{"formula": "ZnF2 (110)", "case": "ligand transfer F* + SOCl2 → Cl* + SOFCl, which hands Cl to a top Zn atom (originally bonded to 5 F), cell area 1.65 nm²", "xc": "ωB97M-V//r2SCAN+rVV10", "remark": "not checked against measurements", "lowest bound-state energy found, referenced to the separated reactants [eV]": -1.49, "ΔE_rxn from the most strongly bound state found to the separated products [eV]": 1.05}
{"formula": "surface-fluorinated monoclinic HfO2(-111) (F coverage: 18.3 atoms/nm²)", "case": "ligand transfer F* + In(CH3)3 → CH3* + InF(CH3)2, which hands CH3 to a top Hf atom (originally bonded to 5 F and 3 O), cell area 1.31 nm²", "xc": "RPBE//r2SCAN+rVV10", "remark": "not checked against measurements; the starting site has a lower form; the surface is metastable, as it has a lower form", "lowest bound-state energy found, referenced to the separated reactants [eV]": 0.11, "ΔE_rxn from the most strongly bound state found to the separated products [eV]": 1.01}